Q: What does DFT (r2SCAN) give for LaZn2Al6 (space group P4/mmm)?
A: The unscreened free-carrier plasma energy ħω_p is 5.85 eV, the smallest principal Drude plasma energy ħω_p is 4.23 eV, the energy of the lowest-lying plasmon is 14.12 eV, the plasmonic FOM (−Re ε/Im ε) at 633 nm is 0.44, the solar absorptance of an opaque sample is 24 % and the visible light transmittance of a 10 nm film is 9 %.

Task: estimate the DFT (r2SCAN) result for Sr₃MgGa (space group Cmcm).
Answer: closest Sr–Ga contact distance 3.45 Å and closest Sr–Mg contact distance 3.47 Å